Computed values

| compound | symmetry | system | theory | remark | trap level Et − Ev (+1/0) [eV] | trap depth Ec − Et (+1/0) [eV] |
|---|---|---|---|---|---|---|
| SrY2O4 | Cmcm | substitutional Zr impurity at the Y site | DD-RSH-CAM | further charges may be stable | 5.61 | 0.55 |